First-principles data

Compound	System	Theory	Remark	Hirshfeld atomic spin moment, Co [Bohr magnetons]	net magnetic moment (spin) [Bohr magnetons]
Co single atom on pristine 1T-phase PtS2 monolayer, free-standing	where it lands	r2SCAN+rVV10	the spin state depends on the k-mesh	2.03	3